Simulation summary

* GaP (gallium(III) phosphide), point defect P_i, charge 0, Cs symmetry, local vibrational mode: the highest of 3 found about its light atoms, mainly a stretch of P-P: r2SCAN harmonic frequency 565 cm-1, harmonic vibrational frequency (64-site supercell, single k-point) 556 cm-1
* SiO2(101) (α-cristobalite, 4.9 single silanols/nm²), band of the antisymmetric N-C stretch of CH3 bonded to N (mixed with the rock of CH3 bonded to N; one mode per cell) at the reacting site after the step O-H* + SiMe2(NMe2)2 → O-SiMe2(NMe2)* + HNMe2, slab model with a cell area of 1.6 nm²: PBEsol (remark: such values missed their lab check in r2SCAN+rVV10; the product may have lower forms) harmonic vibrational frequency 1137 cm-1
* β-Si3N4(0001) with 6.0 NH2 and 6.0 NH per nm², band of the antisymmetric Si-Cl stretch of Cl bonded to Si (one mode per cell) at the reacting site after the step N-H* + SiHCl3 → N-SiHCl2* + HCl, 1.5 nm² cell: r²SCAN+rVV10 (remark: such values missed their lab check in r2SCAN+rVV10; the product may have lower forms; less sure, as it couples to atoms that were held) harmonic vibrational frequency 547 cm-1
* clean Mo(110), band of the rock of CH3 bonded to C (mixed with the bend of CH bonded to two C and three Mo; bend of CH bonded to two C, Mo and Pt; one mode per cell) at the reacting site after the step Pt(MeCp)Me3 → Pt(MeCp)Me2* + Me*, slab model with a cell area of 1.1 nm²: PBEsol (remark: such values missed their lab check in r2SCAN+rVV10; other bonds also changed, which the equation doesn't show; the product may have lower forms) harmonic vibrational frequency 982 cm-1
* clean Rh(111), band of the skeletal bend at CH bonded to two C and Ru (mixed with the skeletal bend at Ru bonded to five C and three Rh; bend of CH bonded to two C and Ru; the higher in wavenumber of 2 such; 2 modes per cell) at the reacting site after the step RuCp2 → Ru(C5H5)* + C5H5*, slab model with a cell area of 1.0 nm²: rev-vdW-DF2 (remark: such values missed their lab check in r2SCAN+rVV10; the product may have lower forms) intensity-weighted ⟨ν̃_harm⟩ 801 cm-1
* clean W(110), band of the skeletal bend at CH bonded to two C and Ru (mixed with the bend of CH bonded to two C and Ru; skeletal bend at Ru bonded to five C and four W; the higher in wavenumber of 2 such; 2 modes per cell) at the reacting site after the step RuCp2 → Ru(C5H5)* + C5H5*, slab model with a cell area of 1.1 nm²: PBEsol (remark: such values missed their lab check in r2SCAN+rVV10; the product may have lower forms) intensity-weighted ⟨ν̃_harm⟩ 805 cm-1
* clean Ru(0001), band of the antisymmetric deformation of CH3 bonded to three Ru (2 modes per cell) at the reacting site after the step OMe* → O* + CH3* (earlier: OMe is adsorbed alone), slab model with a cell area of 1.0 nm²: PBEsol (remark: such values missed their lab check in r2SCAN+rVV10; the product may have lower forms) intensity-weighted ⟨ν̃_harm⟩ 1227 cm-1
* bare Ir(111), band of the antisymmetric C-H stretch of CH3 bonded to Ir (2 modes per cell) at the reacting site before the step Me* + H* → CH4 (earlier: CH4 dissociates at a bond to H), 1.0 nm² cell: rev-vdW-DF2 (remark: such values missed their lab check in r2SCAN+rVV10) intensity-weighted ⟨ν̃_harm⟩ 3030 cm-1
* (0001)-oriented hexagonal La2O3 with a hydroxylated surface (OH coverage: 10.0 nm⁻²), band of the bend of OH bonded to Hf and two La (the highest in wavenumber of 4 such; one mode per cell) at the reacting site before the step O-HfCl3* + H2O → O-HfCl2(OH)* + HCl (earlier: HfCl4 binds at O-H and loses Cl as HCl), slab model with a cell area of 1.2 nm²: PBEsol (remark: such values missed their lab check in r2SCAN+rVV10; one of several forms of this termination) harmonic vibrational frequency 817 cm-1
* GaAs (gallium(III) arsenide), Cu_Ga–Si_Ga, charge -1, Cs symmetry, local vibrational mode: the highest of 3: RPBE at r²SCAN's lattice harmonic vibrational frequency (64-site supercell, single k-point) 383 cm-1
* wurtzite GaN (P63mc), Be on Ga's site next to P on N's site, charge +1, C1 symmetry, local vibrational mode: the highest of 8: PBEsol at r²SCAN's lattice harmonic frequency 835 cm-1
* 2H-WSe2 (P63/mmc), Re on W's site next to interstitial H, 2H polytype, at the measured lattice, charge 0, C2v symmetry, local vibrational mode: the highest of 3, an asymmetric W-H-W stretch: PBEsol harmonic frequency 1389 cm-1
* Ge (germanium), B_Ge–F_i, at the measured lattice, charge 0, Cs symmetry, local vibrational mode: the 2nd highest of 4, an asymmetric Ge-B-Ge stretch: r2SCAN harmonic frequency 576 cm-1, harmonic vibrational frequency (64-site supercell, single k-point) 588 cm-1, ω_harm (defect B: ¹¹B → ¹⁰B) 602 cm-1
* cubic diamond (carbon), Be_C–H_i, charge 0, Cs symmetry, local vibrational mode: the 2nd highest of 3: r2SCAN (remark: may depend on the cell's size and k-points) harmonic frequency 2183 cm-1, ω_harm (defect H → D) 1670 cm-1, harmonic frequency with ¹³C replacing one ¹²C atom 1.10 Å from the defect's H 2176 cm-1
* amorphous HfO2 surface model (OH coverage = 6.7 nm⁻²), band of the antisymmetric Mo-O stretch of O bonded to Hf and Mo (one mode per cell) at the reacting site after the step O-H* + MoO2Cl2 → O-MoO2Cl* + HCl, slab model with a cell area of 1.2 nm²: r²SCAN+rVV10 (remark: such values missed their lab check in r2SCAN+rVV10; one small patch, and a learned potential made the glass; the product may have lower forms) harmonic vibrational frequency 789 cm-1, harmonic wavenumber ν̃ of the deuterated analogue (D instead of H) 800 cm-1
* AlN (aluminum nitride), B_Al–N_i, charge +2, Cs symmetry, local vibrational mode: the 2nd highest of 5: RPBE at r²SCAN's lattice harmonic frequency 1138 cm-1
* amorphous InGaZnO4 surface model (OH coverage = 6.9 nm⁻²), band of the O-H stretch of weakly hydrogen-bonded OH bonded to Ga and W (one mode per cell) at the reacting site before the step O-WF5* + H2O → O-WF4(OH)* + HF (earlier: WF6 binds at O-H and loses F as HF), slab model with a cell area of 1.2 nm²: PBEsol (remark: such values missed their lab check in r2SCAN+rVV10; one small patch, and a learned potential made the glass) harmonic vibrational frequency 3516 cm-1
* cubic Sc2O3 (Ia-3), F on O's site next to interstitial H, charge -1, C1 symmetry, local vibrational mode: the 2nd highest of 3: r2SCAN harmonic frequency 1253 cm-1, harmonic vibrational frequency (80-site supercell, single k-point) 1284 cm-1, ω_harm (defect H → D) 902 cm-1
* alpha-Al2O3 (R-3c), C on O's site next to a vacancy of O, charge -1, C1 symmetry, local vibrational mode: the 2nd highest of 2: HSE06 at r²SCAN's lattice (remark: its lab check passed, but had no case like this; may lie within the host's longitudinal optical band) harmonic frequency 912 cm-1
* ZnTe (zinc telluride), Cl_Te–P_Te, charge 0, Cs symmetry, local vibrational mode: the 4th highest of 9, mostly of atoms other than the defect's P and Cl: r2SCAN (remark: may lie within the host's longitudinal optical band) harmonic frequency 214 cm-1
* 2H-MoS2 (P63/mmc), vacancy of S next to interstitial H, 2H polytype, at the measured lattice, charge +1, C3v symmetry, local vibrational mode: the 2nd highest of 2, 2-fold degenerate: RPBE harmonic frequency 781 cm-1
* C-type yttria, N_O–Si_Y, charge +1, C1 symmetry, local vibrational mode: the 2nd highest of 5: RPBE at r²SCAN's lattice (remark: its lab check passed, but had no case like this) harmonic frequency 741 cm-1
* otherwise hydrogen-covered silicon (110) face, band of the wag of BH2 bonded to two Ge (one mode per cell) at the reacting site after the step B2H6(g) → BH3* + BH3(g) (at two bonded surface atoms (bare Ge and bare Ge)), slab model with a cell area of 1.3 nm²: rev-vdW-DF2 (remark: the product may have lower forms) harmonic vibrational frequency 673 cm-1
* 3C-silicon carbide (F-43m, no. 216), C_Si–V_Si, 3C polytype, charge -1, Cs symmetry, local vibrational mode: the highest of 3, mostly of atoms other than the defect's C, in a phonon gap: r2SCAN (remark: its lab check passed, but had no case like this) harmonic frequency 699 cm-1, harmonic vibrational wavenumber after ¹²C → ¹³C isotopic substitution of the defect's C 698 cm-1
* zinc-blende boron arsenide, Si_B–H_i, charge 0, C3v symmetry, local vibrational mode: the 2nd highest of 4, a bend or wag of H across its bond to Si, 2-fold degenerate: r2SCAN harmonic frequency 1097 cm-1, harmonic vibrational frequency (64-site supercell, single k-point) 1109 cm-1, ω_harm (defect H → D) 783 cm-1
* InP (indium(III) phosphide), P_In–P_In, charge -2, C1 symmetry, local vibrational mode: the 4th highest of 10 found about its light atoms: r2SCAN (remark: further local modes may be missing) harmonic frequency 394 cm-1
* CuAu-I ordered InGaAs2 (P-4m2, no. 115), C_As–Te_As, In and Ga in alternate (001) planes (the real alloy is mostly random), charge 0, Cs symmetry, local vibrational mode: the 2nd highest of 3, mainly a stretch of Ga-C: r2SCAN harmonic frequency 543 cm-1, harmonic vibrational frequency (64-site supercell, single k-point) 548 cm-1, harmonic vibrational wavenumber after ¹²C → ¹³C isotopic substitution of the defect's C 523 cm-1
* zinc-blende SiGe (F-43m, no. 216), Sn_Ge–F_i, an ordered alloy, charge -1, C3v symmetry, local vibrational mode: the 3rd highest of 3, 2-fold degenerate, in a phonon gap: PBEsol at r²SCAN's lattice (remark: its lab check passed, but had no case like this; may depend on the cell's size and k-points) harmonic frequency 248 cm-1